Computed values

With optB88-vdW, we obtain for AgCaMgY [F-43m] a lowest optical phonon frequency at Γ (imaginary shown as negative) of 87.62 cm⁻¹.
With DFT (r2SCAN), we obtain for GaIn3P2Sb2 [R3m] (biaxial ε∥ = +1.2%, (0001) plane) a lowest optical phonon frequency at Γ (imaginary shown as negative) of 32.53 cm⁻¹.
With HISS, we obtain for Ag3FO4S [P-43m] a lowest optical phonon frequency at Γ (imaginary shown as negative) of 46.08 cm⁻¹.
With MACE-MPA-0 (machine-learned potential), we obtain for CMoNTi [Pmm2] a lowest optical phonon frequency at Γ (imaginary shown as negative) of 155.6 cm⁻¹.